First-principles data

* gaseous Ti(NHtBu)(OMe)3, name: (tert-butylamido)trimethoxotitanium: binary-encounter-Bethe (BEB) theory on G0W0 levels//ωB97X-D3(BJ) (remark: not checked against measurements) total electron-impact ionization cross section at 70 eV 33.1 Å², total electron-impact ionization cross section at 100 eV 32.7 Å², total electron-impact ionization cross section at 200 eV 26.4 Å², total electron-impact ionization cross section at 500 eV 15.8 Å², total electron-impact ionization cross section at 1000 eV 9.61 Å²
* gaseous Zr(NMe2)2(OH)2, name: bis(dimethylamido)dihydroxozirconium: binary-encounter-Bethe (BEB) theory on G0W0 levels//ωB97X-D3(BJ) (remark: not checked against measurements) total electron-impact ionization cross section at 70 eV 26.8 Å², total electron-impact ionization cross section at 100 eV 26.3 Å², total electron-impact ionization cross section at 200 eV 21.1 Å², total electron-impact ionization cross section at 500 eV 12.5 Å², total electron-impact ionization cross section at 1000 eV 7.62 Å²